MnNiAl$_{2}$(110) surface [#123], 9.9 Å slab
functional: PBE
near-Fermi-level density of states (DOS, window half-width ≈ 0.2 eV): 0.564 states/eV per atom
spin polarization near the Fermi level: -22.62 %
highest spin moment of any atom: 2.914 μ_B

Hf$_{2}$TiN$_{3}$(110) surface [#139], 4.5 Å slab
functional: PBE
near-Fermi-level density of states (DOS, window half-width ≈ 0.2 eV): 0.499 states/eV per atom

Co$_{3}$Al$_{8}$(100) surface [#12], 4.0 Å slab
functional: PBE
near-Fermi-level density of states (DOS, window half-width ≈ 0.2 eV): 0.975 states/eV per atom

NbMnP [Pnma], (010) surface, 7.2 Å film
functional: PBE
near-Fermi-level density of states (DOS, window half-width ≈ 0.2 eV): 0.919 states/eV per atom
spin polarization near the Fermi level: -16.63 %
highest spin moment of any atom: 3.011 μ_B

Cu [Fm-3m], (110) surface, 6.3 Å film
functional: LDA (VWN)
remark: doubtful
near-Fermi-level density of states (DOS, window half-width ≈ 0.2 eV): 0.353 states/eV per atom

NaMnSb(100) surface [#129], 8.7 Å slab
functional: PBEsol
remark: not the ground state
near-Fermi-level density of states (DOS, window half-width ≈ 0.2 eV): 0.735 states/eV per atom
spin polarization near the Fermi level: 14.06 %
highest spin moment of any atom: 3.218 μ_B

Al2PAs [R-3m], (11-20) surface, 16.4 Å film
functional: RPBE
near-Fermi-level density of states (DOS, window half-width ≈ 0.2 eV): 0.356 states/eV per atom

NbGeCSi [#156]
functional: PBEsol
near-Fermi-level density of states (DOS, window half-width ≈ 0.2 eV): 0.348 states/eV per atom
mean Fermi velocity ⟨v$_{F}$⟩: 5.840 10⁵ m/s

tetragonal CsO$_{2}$(001) surface, 17.9 Å slab
functional: PBE
near-Fermi-level density of states (DOS, window half-width ≈ 0.2 eV): 2.303 states/eV per atom

VOCl [#59], 2D sheet, 1 ML
functional: PBEsol
near-Fermi-level density of states (DOS, window half-width ≈ 0.2 eV): 0.809 states/eV per atom
spin polarization near the Fermi level: 100 %
highest spin moment of any atom: 1.917 μ_B

dhcp Pd(0001) surface, 11.3 Å slab
functional: PBE
near-Fermi-level density of states (DOS, window half-width ≈ 0.2 eV): 2.377 states/eV per atom

AuCu3-type LaPb$_{3}$(111) surface, 11.5 Å slab
functional: PBE
remark: doubtful
near-Fermi-level density of states (DOS, window half-width ≈ 0.2 eV): 0.814 states/eV per atom